Calculated properties

SnGe3O4 [I4mm, #107] was studied in LDA (remark: doubtful: it includes the strain energy of another functional's geometry), where its ΔH_mix relative to SnO (P4/nmm) and GeO (P4/nmm) equals 5.289 meV/atom.